{"formula": "ordered CdSe₀.₈Te₀.₂", "sg": "I4̄m2, #119", "xc": "r2SCAN", "density [g/cm³]": 5.546, "mean distance to the nearest neighbour [Å]": 2.681, "lattice constant a [Å]": 4.410, "lattice constant c [Å]": 30.95, "mean distance from the Cd site to its 4 nearest neighbours [Å]": 2.695}
{"formula": "MnTi₂HfO₆", "sg": "R3, #146", "xc": "r2SCAN", "remark": "doubtful: it includes the strain energy of another functional's geometry", "energy of formation [eV per atom]": -3.05}